Formula & System & Functional & Remark & Result \\
\hline
perovskite-type SrHfO$_{3}$ & (111) film at 0% biaxial strain, space group Pnma, pseudocubic axes a ≤ b ≤ c & LDA & the same calculation in r2SCAN+rVV10 missed its lab check; r2SCAN+rVV10 missed a lab check of how strain shifts anatase's soft mode & soft-mode frequency along b 140 cm-1; soft-mode frequency along c 140 cm-1; soft-mode share of the ionic permittivity along b 0.13; soft-mode share of the ionic permittivity along c 0.13 \\
Al(CH3CH(CH2)CH3)3 adsorbed on Al/Sc-terminated Al3Sc(111) precovered with 3.4 N(CH3)2 per nm² & supercell area of 2.03 nm² & r²SCAN+rVV10//rev-vdW-DF2 & the same calculation in rev-vdW-DF2 missed its lab check on clean surfaces & adsorption energy (negative if bound) -0.48 eV \\
bare Ru(0001) & band of the N-H stretch of NH bonded to three Ru (one mode per cell) at the reacting site after the step NH2* → NH* + H* (earlier: NH2 is adsorbed alone), 1.0 nm² cell & PBEsol & such values missed their lab check in r2SCAN+rVV10; the product may have lower forms & harmonic wavenumber 3367 cm-1 \\
monoclinic hafnium oxide & substitutional tungsten impurity at the hafnium site adjacent to a substitutional sulfur impurity at the oxygen site, charge -1, spin 3/2, on the O site with 3 Hf at a mean 2.08 Å, about C1 symmetry, nucleus: Hf with 7 O at 2.05 to 2.31 Å, 3.13 Å from the atom with the most spin & PBEsol on HSE06 geometries & hardly checked against measurements for such a metal; the isotropic part lacks core polarization & isotropic ¹⁷⁷Hf hyperfine coupling a 7.58 MHz; axial ¹⁷⁷Hf hyperfine coupling b (A∥ = a + 2b) -0.12 MHz \\